First-principles data

DD-PBE0 on r2SCAN geometries gives amorphous As2Se3 with one added Ag atom (EF = (E_VBM + E_CBM)/2) (remark: the same calculation in r2SCAN missed its lab check; a learned potential made the glass; no lower charge was tried; the guest binds to a flaw of the glass in some cells) a most stable charge state of -1 e. r²SCAN gives Sn on Si's site next to interstitial O in alpha-quartz SiO2 (P3221) (charge 0) (remark: such values missed their lab check) an initial-state O 1s binding-energy shift from the perfect crystal (one atom 1.0 Å from the defect's centre) of 1.49 eV, an initial-state O 1s binding-energy shift from the perfect crystal (one atom 1.7 Å from the defect's centre) of 1.69 eV, an initial-state O 1s binding-energy shift from the perfect crystal (one atom 2.3 Å from the defect's centre) of -0.09 eV, an initial-state O 1s binding-energy shift from the perfect crystal (one atom 2.4 Å from the defect's centre) of 0.11 eV, an initial-state O 1s binding-energy shift from the perfect crystal (one atom 2.5 Å from the defect's centre) of 0.15 eV and an initial-state Si 2p binding-energy shift from the perfect crystal (one atom 2.8 Å from the defect's centre) of 0.12 eV. r²SCAN predicts that O on As's site next to Si on Al's site in zinc-blende AlAs (F-43m) (charge +1, C3v symmetry, atom: the defect's O, with 3 Al as neighbours) has a single-atom (Einstein) wavenumber (stiffest axis, with all other atoms held) of 433 cm-1, a single-atom (Einstein) wavenumber (middle axis, with all other atoms held) of 432 cm-1 and a single-atom (Einstein) wavenumber (softest axis, with all other atoms held) of 310 cm-1. PBE0-D3(BJ)//ωB97X-D3(BJ) predicts that the Zr(NH2)2⁻ + Cl dissociation channel of electron attachment to an isolated ZrCl(NH2)2 molecule (remark: not checked against measurements) has a thermochemical threshold energy at 0 K of 5.03 eV. B2GP-PLYP-D3(BJ)//ωB97X-D3(BJ) gives e + AsO2(OH) → O + AsO(OH)+ + 2e (dissociative ionization, gas phase) (remark: not checked against measurements) a thermochemical threshold energy at 0 K of 13.47 eV. ωB97M-V without VV10//ωB97X-D3(BJ) predicts that gaseous Si(SiH3)Cl2 (name: dichloro(silyl)silicon) (remark: not checked against measurements) has a mean static electronic polarizability of 13.3 Å³. r2SCAN+rVV10 predicts that a single Co adatom on one layer of pseudomorphic Al on Ru(0001) (remark: not checked against measurements; functionals disagree on its spin; the added element's arrangement is assumed) has a hopping diffusion barrier in the easiest direction of 0.254 eV. HSE gives the F_O defect in amorphous InGaZnO4 (at an O site with original bond lengths of 1.85 and 1.86 Å (Ga–O) and 2.11 Å (Zn–O), EF at the CBM, relative to ½F2 and ½O2) (remark: a learned potential made the glass; not checked against measurements; one site in one model) a formation energy (charge +1) of -1.08 eV. optB88-vdW//rev-vdW-DF2 predicts that MoO2Cl2* → MoO2Cl* + Cl* on Mo(110) already carrying 7.1 × 10¹⁴ NH/cm² (simulation cell of 1.12 nm² in the surface plane) (remark: the same calculation in rev-vdW-DF2 missed its lab check on clean surfaces' barriers; the layer has a lower arrangement that the search missed; the layer rearranges into a higher form than its reference, and a lower one may exist; the search may have missed a lower arrangement of the layer) has an energy of the transition state relative to the gas-phase reactant of -4.07 eV and an energy of the transition state less that on the clean surface, both relative to the gas of 0.40 eV. r²SCAN predicts that N on O's site in amorphous In-Ga-Zn oxide (In:Ga:Zn = 3:1:1) (at an O site originally bonded to Ga at 2.00 Å, In at 2.19 Å, In at 2.32 Å, In at 2.34 Å) (remark: a learned potential made the glass; not checked against measurements, and a related check on crystals missed; one site in one model) has a transition level above valence band (+1/-1) of 0.62 eV. transition-state theory on r2SCAN+rVV10 predicts that the reaction [C2F3O2]* + Ru(EtCp)2 → EtCp* + [C2F3O2]Ru(EtCp)* (Ru(EtCp)2 = bis(ethylcyclopentadienyl)ruthenium) at a full inhibitor layer of CF3COOH (bound by CF3COOH → C2O2F3* + ½ H2; 5.6 per nm²), less one molecule per cell, on pristine TiN(100) (1.78 nm² supercell, gas pressure 10 Pa) (remark: not checked against measurements; a lower path may exist; from a constrained structure, not a true saddle; the final products' energy is unknown; with estimated vibrations) has a log10 of the net rate per site in s⁻¹, ignoring competing reactions (150 °C) of -52.0, a log10 of the net rate per site in s⁻¹, ignoring competing reactions (250 °C) of -42.2 and a log10 of the net rate per site in s⁻¹, ignoring competing reactions (350 °C) of -35.6. HSE06-D3(BJ)//r2SCAN+rVV10 with a CCSD(T) cluster correction gives the reaction GeH2(g) → GeH2* (addition to dangling bonds; the Ge atom bridges the two sites) at two bonded surface atoms (bare Ge and bare Ge) on otherwise H-covered Ge(110) (1.36 nm² cell) (remark: not checked against measurements) a reaction energy (from the separated reactants to the product) of -2.16 eV. HSE06 on r2SCAN geometries predicts that a Ga atom (bonded to 4 O; to 5 O without the defect; 3.38 Å from the defect) at an O vacancy (charge 0; the missing O was bonded to 4 Ga; nearest metals Ga at 1.4 Å, Ga at 2.0 Å, Ga at 2.1 Å, Ga at 2.2 Å and Ga at 3.4 Å) in amorphous Ga2O3 (remark: such values missed their lab check; a learned potential made the glass) has a quadrupole coupling C_Q of ⁷¹Ga of -21.0 MHz. r²SCAN predicts that Mo on In's site in bixbyite In2O3 (Ia-3) (in its lowest form at each charge) (remark: the supercell may bias an open shell's anisotropy; not checked against measurements) has a slope of the formation energy with tensile biaxial strain in the (001) plane (charge +2, Fermi level at the valence band top, minimum over orientations) of -2 meV/%, a slope of the formation energy with tensile biaxial strain in the (001) plane (charge +2, Fermi level at the valence band top, maximum over orientations) of 32 meV/%, a slope of the formation energy with tensile strain under uniaxial stress along [110] (charge +2, Fermi level at the valence band top, minimum over orientations) of -17 meV/% and a slope of the formation energy with tensile strain under uniaxial stress along [110] (charge +2, Fermi level at the valence band top, maximum over orientations) of 16 meV/%. GGA-PBEsol gives Cr diffusion along the Σ5 (310)[001] symmetric tilt grain boundary in fcc Au (remark: the same calculation in r2SCAN missed its lab check) a migration barrier of the pair of substitutional Cr and a vacancy on Au sites (along [1-30]) of 1.07 eV. r2SCAN+rVV10//rev-vdW-DF2 predicts that the elementary step CH3CHC* + * → CH2CHC* + H* on C54-TiSi2(111) with Si termination (remark: not checked against measurements) has a reaction energy (each species adsorbed separately) of 0.29 eV. HSE06 on r2SCAN+rVV10 geometries predicts that HfO2 in the polar orthorhombic Pca2_1 structure doped with Si at 3.12% of cation sites and containing uncompensated O vacancies at 1.56% of O sites (σ = 0, Hf31SiO63 SQS (one configuration), homogeneous P reversal through Pbcm, O anions traversing the metal planes) (remark: not checked against measurements) has a switching barrier of 202.0 meV per formula unit. LAK on r2SCAN geometries gives an O atom (bonded to 3 In and 1 Zn at 2.14 to 2.21 Å) in amorphous oxide with a metal composition of In:Ga:Zn = 3:1:2 (pristine, quenched model 4) (remark: such values missed their lab check; a learned potential made the glass) a quadrupole coupling C_Q of ¹⁷O of -2.68 MHz. DD-RSH-CAM gives As(N) in GaN (gallium nitride) (remark: a charge may not be stable) a transition level above valence band (+3/+1) of 0.26 eV and a transition level below conduction band (+3/+1) of 3.37 eV. PBE0-D3(BJ)//ωB97X-D3(BJ) gives the gas-phase ligand exchange Pt(CH3)2(cod) + SiH2Cl2 → Pt(CH3)(cod)Cl + SiH2ClCH3 (cod: 1,5-cyclooctadiene) (remark: not checked against measurements; part of the path wasn't followed, so the barrier may be higher) an activation enthalpy at 298 K (from separated reactants, singlet path) of 106.6 kJ/mol. r²SCAN gives the nitrogen dangling bond with two N–Si back bonds near the interface between SiO2 and Si3N4 (4.9 Å into the amorphous Si3N4 from interface 1, total charge 0, reaction: N-H → bare N + H on a nearby anion) (remark: one path at one site in one model; not checked against measurements) a forward barrier of 2.08 eV, a reverse barrier of 0.37 eV and a reaction energy (final less initial state) of 1.72 eV. DD-PBE0 on HSE06 geometries gives the (As(Si)–Zn(Si)) defect complex in Si (silicon) (charge +1, spin 1, about C3v symmetry, nucleus: Si with 4 Si at 2.35 to 2.37 Å, 3.86 Å from the atom with the most spin, mean of 6 alike) (remark: the ground state is unsure; probably depends on the cell's size) a net spin on the atom (in its Voronoi cell) of 0.035 electrons. r2SCAN+rVV10 predicts that the etch step (*N)2(*NH)SiH + H2O(g) → (*N)2SiH(OH)···*NH2 (H2O adding across the Si-N back bond (to *NH)) on β-Si3N4(0001) slab capped with 6.0 NH2/nm² and 6.0 NH/nm² (periodic slab with a lateral area of 1.50 nm²) has a length of the new Si-O bond in the product of 1.74 Å and a length of the new N-H bond in the product of 1.03 Å. r²SCAN gives H(i) in ZrB2 (zirconium diboride) (P6/mmm) (most stable position, H coordination: 1 B) a vibrational energy ħω of H in the fixed host (lowest of three modes) of 162 meV, a vibrational energy ħω of H in the fixed host (middle of three modes) of 188 meV and a vibrational energy ħω of H in the fixed host (highest of three modes) of 188 meV.